DFT results

K2MgC2O6 in R-3m by DFT (PBEsol) (remark: doubtful) -> harmonic mean of the directional hole effective masses 1.711 mₑ
ScInN2 in C2/m, +0.8% uniaxial strain along [001] by DFT (PBE) (remark: doubtful: the differences between the cells may be largely numerical noise or rounding) -> harmonic mean of the directional hole effective masses 0.537 mₑ
CdPbO2, 2D sheet, biaxial in-plane strain ε = +2% by MS2 -> harmonic mean of the directional hole effective masses 0.529 mₑ
Li5TaO5 in C2/m, -0.8% [100] uniaxial strain by rSCAN (remark: doubtful) -> harmonic mean of the directional hole effective masses 1.831 mₑ
Na3PO4 in I-42m by RPBE+U (remark: doubtful) -> harmonic mean of the directional hole effective masses 7.206 mₑ
alpha-AlF3 in R-3c by DFT (PBE) (remark: doubtful) -> harmonic mean of the directional hole effective masses 3.284 mₑ
rock-salt BaS in Fm-3m, ε_biax = +0.5% in the (001) plane by WC -> harmonic mean of the directional hole effective masses 0.532 mₑ, E(ε) − E(0) 0.618 meV per atom, mean biaxial stress (tension positive) 0.602 GPa
KScHf2O6 in Amm2, at the lattice parameters of KScTi2O6 by TPSS -> harmonic mean of the directional hole effective masses 1.569 mₑ
SnCdO2 in P21/m by PBE+D3(BJ) -> harmonic mean of the directional hole effective masses 0.909 mₑ
ordered Ge0.5Si2.5N4 in I-4, +4.5% (100) biaxial strain, out-of-plane dimension fixed by DFT (r2SCAN) (remark: doubtful) -> harmonic mean of the directional hole effective masses 1.430 mₑ
ordered Sn0.25Ge0.25Si0.5O2 in R3m by DFT (PBE) (remark: doubtful) -> harmonic mean of the directional hole effective masses 2.444 mₑ
InGa5N6 in Cm, -0.5% biaxial strain in the (001) plane by DFT (PBEsol) -> harmonic mean of the directional hole effective masses 0.399 mₑ, E(ε) − E(0) 0.652 meV per atom, mean biaxial stress (tension positive) -1.671 GPa
ordered In0.2Al0.8N in R3m, at the lattice parameters of InGa4N5 by DFT (PBE) -> harmonic mean of the directional hole effective masses 0.655 mₑ
ordered AlSe0.625S0.375 in Pm, ε_biax = +1.6% in the (001) plane by PBE+D3 -> harmonic mean of the directional hole effective masses 0.461 mₑ
La2NiSiO6 in P-1 by PW91 (remark: doubtful) -> harmonic mean of the directional hole effective masses 3.457 mₑ
LaYAl2O6 in R32 by DFT (PBEsol) (remark: doubtful) -> harmonic mean of the directional hole effective masses 1.007 mₑ
PbZnSSe in R3m by GLLB-SC -> harmonic mean of the directional hole effective masses 1.281 mₑ
GaAl2N3 in P63mc by DFT (PBE) -> harmonic mean of the directional hole effective masses 0.774 mₑ
MgZn5Se3Te3 in P3m1, +2.25% shear deformation between [11-20] and [0001] by DFT (PBEsol) -> harmonic mean of the directional hole effective masses 0.241 mₑ, E(ε) − E(0) 0.698 meV per atom, shear stress σs 0.381 GPa
HfGeSi2O8 in I-4m2 by DFT (PBE) -> harmonic mean of the directional hole effective masses 2.066 mₑ
nitratine (NaNO3) in R-3c, +0.75% biaxial strain in the (11-20) plane by DFT-LDA (remark: doubtful) -> harmonic mean of the directional hole effective masses 6.632 mₑ
In3GaTe4 in P3m1, -3% biaxial strain in the (0001) plane by r²SCAN+D3(BJ) -> harmonic mean of the directional hole effective masses 0.262 mₑ, E(ε) − E(0) 15.24 meV per atom, mean biaxial stress (tension positive) -2.436 GPa
Na2In2GeS6 in Cc, +1.5% [100] uniaxial strain by DFT (PBE) (remark: doubtful) -> harmonic mean of the directional hole effective masses 1.340 mₑ
scheelite-type AgTcO4 in I41/a, +2% uniaxial strain along [001] by DFT (r2SCAN) -> harmonic mean of the directional hole effective masses 2.222 mₑ, E(ε) − E(0) 0.465 meV per atom, applied uniaxial stress (σ > 0 for tension) 0.563 GPa